Compound & Symmetry & Case & Theory & Remark & Result \\
\hline
elemental ruthenium & P6$_{3}$/mmc & Te replacing Ru at the I$_{1}$ fault, (0001) plane, & r2SCAN & not checked against measurements; the reference site may not be converged & segregation energy (on the site nearest the fault plane, negative if bound) -0.583 eV \\
substitutional Ta on the Si site 3.1 Å below the Ni-terminated δ-Ni$_{2}$Si(100) surface & - & indices refer to a cell with b < a < c & BEEF-vdW on rescaled rev-vdW-DF2 geometries & the same calculation in rev-vdW-DF2 missed its lab check on pure metals; reference state: metastable, as a structure with a displaced host atom lies lower & segregation energy (from the like site 3.5 Å deep, negative if this site is favored) -0.06 eV \\
Al_Sc in ScSi(010) (Sc termination, depth 2.6 Å) & - & axes c < a < b & BEEF-vdW on rescaled rev-vdW-DF2 geometries & the same calculation in rev-vdW-DF2 missed its lab check on pure metals; reference state: run without spin, though it may be magnetic & segregation energy (from the like site 4.8 Å deep, negative if this site is favored) 0.04 eV \\
columbium & Im-3m & Ti substituting for Nb at the (112) coherent twin boundary, translated along the interface relative to the ideal geometry & RPBE on r2SCAN geometries & not checked against measurements & segregation energy (on the site nearest the fault plane, negative if bound) -0.109 eV \\
gallium mononitride & P6$_{3}$mc & Sn_N at the inversion domain boundary with the IDB* structure on the (10-10) plane, charge state -1 & HSE06 on r2SCAN geometries & not checked against measurements & segregation energy (on the site nearest the fault plane, negative if bound) 0.217 eV; segregation energy (on the lowest site near the fault, negative if bound) -0.016 eV \\
cadmium(II) telluride & F-43m & Sb substituting for Te at the (111) coherent twin boundary, rotation-type twin, total supercell charge -1 & PBEsol on r2SCAN geometries & not checked against measurements & segregation energy (on the site nearest the fault plane, negative if bound, from the side of the polar fault on which the guest's energy is lower) 0.014 eV; segregation energy (on the lowest site near the fault, negative if bound, from the side of the polar fault on which the guest's energy is lower) 0.008 eV \\
elemental silicon & Fd-3m & interstitial oxygen at a coherent (111) twin boundary, charge state 0 & HSE06 on r2SCAN geometries (VASP) & not checked against measurements & segregation energy (on the lowest site in the fault, negative if bound) -0.017 eV \\
Al3Sc & Pm-3m & Fe on Al's site at the superlattice intrinsic stacking fault on (111), with a shift of 1/3[-1-12] & r2SCAN & not checked against measurements & segregation energy (on the site nearest the fault plane, negative if bound) -0.171 eV; change in the fault energy per 1% of sites (estimated for a dilute random solution) -6.8 mJ/m² \\
SiC & F-43m & As on Si's site at the antiphase boundary on (110), after sliding sideways from the ideal structure, charge +1 & r2SCAN & not checked against measurements & segregation energy (on the site nearest the fault plane, negative if bound) -0.988 eV \\
iridium & Fm-3m & Ir-site Y at the energy barrier top for 1/6[11-2] shear on (111) & RPBE on r2SCAN geometries & not checked against measurements & segregation energy (on the site nearest the fault plane, negative if bound) -0.437 eV \\
zirconium & P6$_{3}$/mmc & Cr substituting for Zr at the I2 intrinsic stacking fault on (0001) & RPBE on r2SCAN geometries & not checked against measurements & segregation energy (on the site nearest the fault plane, negative if bound) 0.006 eV; segregation energy (on the lowest site near the fault, negative if bound) -0.104 eV \\
gallium monophosphide & F-43m & As_P at the (111) intrinsic stacking fault, charge state 0 & PBEsol on rescaled r2SCAN geometries (VASP) & not checked against measurements & segregation energy (on the site nearest the fault plane, negative if bound) -0.008 eV \\
aluminium nitride & P6$_{3}$mc & Na interstitial at the (11-20) prismatic stacking fault, 1/2[1-101] shift, net charge +1 in units of the elementary charge & HSE06 on r2SCAN geometries & not checked against measurements & segregation energy (on the lowest site in the fault, negative if bound) -3.167 eV \\
IrAl & Pm-3m & Zr on Al's site at the antiphase boundary on (110), with a shift of 1/2[1-11], after sliding sideways from the ideal structure & r2SCAN & not checked against measurements & segregation energy (on the site nearest the fault plane, negative if bound) -0.738 eV \\
Ge & Fd-3m & interstitial K at the coherent twin boundary on (111), charge +1 & PBEsol on rescaled r2SCAN geometries (VASP) & not checked against measurements & segregation energy (on the lowest site in the fault, negative if bound) -1.161 eV \\
Cu & Fm-3m & interstitial F at the coherent twin boundary on (111) & RPBE on r2SCAN geometries & not checked against measurements & segregation energy (on the lowest site in the fault, negative if bound) -0.096 eV \\
cadmium monosulfide & P6$_{3}$mc & Li substituting for Cd at the I2 intrinsic stacking fault on (0001), charge state -1 & r2SCAN & not checked against measurements & segregation energy (on the site nearest the fault plane, negative if bound, from the side of the polar fault on which the guest's energy is lower) 0.035 eV; segregation energy (on the lowest site near the fault, negative if bound, from the side of the polar fault on which the guest's energy is lower) 0.007 eV \\
Ta in place of one Si atom 2.7 Å below the Si-terminated IrSi(011) surface & - & axes b < a < c & rev-vdW-DF2 & this method missed its lab check on pure metals; a whole plane shifted sideways, so it may depend on the slab's size; reference state: a whole plane shifted sideways, so it may depend on the slab's size & segregation energy (from the like site 4.5 Å deep, negative if this site is favored) -0.37 eV \\
gallium monoarsenide & F-43m & Sc_Ga at the (111) intrinsic stacking fault, charge state 0 & HSE06 on r2SCAN geometries (VASP) & not checked against measurements & segregation energy (on the site nearest the fault plane, negative if bound) -0.111 eV \\
elemental tantalum & Im-3m & Ta-site Cr at the energy barrier top for 1/2[1-11] shear on (110) & PBEsol on r2SCAN geometries & not checked against measurements; this method finds another magnetic state & segregation energy (on the site nearest the fault plane, negative if bound) 0.009 eV; segregation energy (on the lowest site near the fault, negative if bound) -0.024 eV \\
metallic silver & Fm-3m & Ag-site Ca at the energy barrier top for 1/6[11-2] shear on (111) & r2SCAN & not checked against measurements & segregation energy (on the site nearest the fault plane, negative if bound) -0.087 eV; change in the fault energy per 1% of sites (estimated for a dilute random solution) -3.1 mJ/m² \\
aluminium & Fm-3m & Ru_Al at the (111) intrinsic stacking fault & r2SCAN (VASP) & not checked against measurements; the reference site may not be converged & segregation energy (on the site nearest the fault plane, negative if bound) 0.079 eV; segregation energy (on the lowest site near the fault, negative if bound) -0.077 eV \\
Au & Fm-3m & Sb on Au's site at the intrinsic stacking fault on (111) & r2SCAN (VASP) & not checked against measurements & segregation energy (on the site nearest the fault plane, negative if bound) -0.107 eV \\
Rh & Fm-3m & Ir on Rh's site at the intrinsic stacking fault on (111) & RPBE on r2SCAN geometries & not checked against measurements & segregation energy (on the site nearest the fault plane, negative if bound) 0.016 eV; segregation energy (on the lowest site near the fault, negative if bound) -0.001 eV \\